DFT results

According to DFT-PBEsol, V2Mn2FeAl [Cmcm] has a bulk modulus of 214 GPa.
According to DFT-r2SCAN, monoclinic Pb4Zn2Se3Te3 [C2/m, no. 12] has a calculated band gap E_g of 0.68 eV.
According to DFT-HSE06, BaAu2SiS3Se [P1] (on the lattice of BaAg2SiS3Se) has a calculated minimum vertical band gap of 1.387 eV and a median optical transition energy of 5.895 eV.
According to PET-MAD-S 1.6 (machine-learned potential), CdTiSO6 [P-31c] has a shear modulus (VRH average) of 60.63 GPa, a VRH-averaged elastic modulus E of 160.5 GPa, an elastic stiffness coefficient c11 of 335.2 GPa, an elastic stiffness coefficient c12 of 176.3 GPa, an elastic stiffness coefficient c13 of 78.13 GPa and an elastic stiffness coefficient c33 of 165.2 GPa.